First-principles data

formula  symmetry  system  functional  remark  result
tetragonal Mg-La-Ag compound Mg₅LaAg₄  No. 123  (101)-oriented surface, 9.7 Å thick film  PBEsol  -  D(E) averaged from about 0.2 eV below to about 0.2 eV above E_F 0.553 states/eV per atom
tetragonal Zr-Pd-Ag compound ZrPdAg  No. 107  (100)-oriented surface, 8.7 Å thick film  rev-vdW-DF2  -  D(E) averaged from about 0.2 eV below to about 0.2 eV above E_F 0.939 states/eV per atom
monoclinic Mg-In-Sn compound Mg₅In₂Sn₂  No. 12  -  SOGGA  -  D(E) averaged from about 0.2 eV below to about 0.2 eV above E_F 0.407 states/eV per atom
trigonal MgLaNi₂As₂ (magnesium lanthanum nickel arsenide)  No. 164  (112̄0)-oriented surface, 8.2 Å thick film  WC  -  D(E) averaged from about 0.2 eV below to about 0.2 eV above E_F 0.648 states/eV per atom
C14 HfFe₂  -  (101̄0)-oriented surface, 12.6 Å thick film  r2SCAN+rVV10  -  D(E) averaged from about 0.2 eV below to about 0.2 eV above E_F 0.611 states/eV per atom; spin polarisation near the Fermi level -18.79 %; largest on-site spin moment 2.980 μB
tetragonal Ca-Au-Ga-Al compound CaAu₂GaAl  No. 119  (100)-oriented surface, 8.3 Å thick film  HSE06  -  D(E) averaged from about 0.2 eV below to about 0.2 eV above E_F 0.454 states/eV per atom
hexagonal Hf₃Cu₄Si₂ (hafnium copper silicide)  No. 189  (101̄0)-oriented surface, 16.2 Å thick film  r2SCAN+SOC  -  D(E) averaged from about 0.2 eV below to about 0.2 eV above E_F 0.451 states/eV per atom
rhombohedral RhNiSi₄ (rhodium nickel silicide)  No. 166  -  HSE06  -  D(E) averaged from about 0.2 eV below to about 0.2 eV above E_F 0.148 states/eV per atom
tetragonal RaMnSbF  No. 129  -  HSE03  not the ground state  D(E) averaged from about 0.2 eV below to about 0.2 eV above E_F 0.179 states/eV per atom; spin polarisation near the Fermi level -57.07 %; largest on-site spin moment 4.472 μB
Pd3Cu7  C2/m  (100) surface, 12.9 Å film  HISS  -  D(E) averaged from about 0.2 eV below to about 0.2 eV above E_F 0.214 states/eV per atom
Mg-Au-Ag compound Mg₂AuAg  -  (110)-oriented film, thickness ≈ 9 Å, Pd substituted for the outermost Ag  r2SCAN  doubtful  D(E) averaged from about 0.2 eV below to about 0.2 eV above E_F 0.366 states/eV per atom
Ba3Sr2In4  P-3m1  -  optPBE-vdW  -  D(E) averaged from about 0.2 eV below to about 0.2 eV above E_F 0.718 states/eV per atom
monoclinic Ta-W-Mo compound Ta₄W₄Mo₃  No. 12  (110)-oriented surface, 8.9 Å thick film  r2SCAN+rVV10  -  D(E) averaged from about 0.2 eV below to about 0.2 eV above E_F 0.726 states/eV per atom
Ta3Pt4  I4/mmm  (110) surface, 7.1 Å film  r2SCAN  -  D(E) averaged from about 0.2 eV below to about 0.2 eV above E_F 0.574 states/eV per atom
CoAl12  Im-3  (001) surface, 7.4 Å film  HSE06  doubtful: the k-mesh, or the interpolation on it, may be too coarse  D(E) averaged from about 0.2 eV below to about 0.2 eV above E_F 0.388 states/eV per atom
tetragonal Au-Ag-Sn compound Au₄Ag₄Sn  No. 139  (110)-oriented surface, 18.9 Å thick film  r2SCAN+SOC  doubtful  D(E) averaged from about 0.2 eV below to about 0.2 eV above E_F 0.295 states/eV per atom
orthorhombic Sr-Ag-In-Ga compound SrAg₂InGa  No. 44  -  PBEsol  -  D(E) averaged from about 0.2 eV below to about 0.2 eV above E_F 0.507 states/eV per atom; modulus of rigidity (Hill average) 17.69 GPa; aggregate Young's modulus Y (VRH) 48.28 GPa; VRH Poisson's ratio 0.364; polycrystalline longitudinal sound velocity 3.415 km s⁻¹; transverse acoustic velocity v_T in polycrystalline form 1.578 km s⁻¹
tetragonal Mg-Ir-Zn compound MgIrZn₂  No. 139  (100)-oriented surface, 3.8 Å thick film  r2SCAN  doubtful  D(E) averaged from about 0.2 eV below to about 0.2 eV above E_F 0.506 states/eV per atom
tetragonal Mg-Y-Au compound Mg₂YAu₂  No. 139  -  r2SCAN+SOC  -  D(E) averaged from about 0.2 eV below to about 0.2 eV above E_F 0.500 states/eV per atom
tetragonal Nb-Zn-Ga compound NbZnGa  No. 129  -  WC  -  D(E) averaged from about 0.2 eV below to about 0.2 eV above E_F 0.231 states/eV per atom
tetragonal Ta-Mo-Cr compound Ta₃Mo₄Cr  No. 123  (110)-oriented surface, 8.9 Å thick film  r2SCAN  -  D(E) averaged from about 0.2 eV below to about 0.2 eV above E_F 0.741 states/eV per atom
SrZn  Pnma  -  HSE06  -  D(E) averaged from about 0.2 eV below to about 0.2 eV above E_F 0.683 states/eV per atom
Hf4InGaN2  P-6m2  (11-20) surface, 8.0 Å film  optB88-vdW  doubtful  D(E) averaged from about 0.2 eV below to about 0.2 eV above E_F 0.536 states/eV per atom
tetragonal Fe-Pt-Ni compound Fe₂Pt₃Ni  No. 123  (110)-oriented surface, 7.6 Å thick film  HSEsol  doubtful: the run may have ended in a false, metastable or unconverged electronic or spin state  D(E) averaged from about 0.2 eV below to about 0.2 eV above E_F 0.330 states/eV per atom; spin polarisation near the Fermi level -29.05 %; largest on-site spin moment 3.624 μB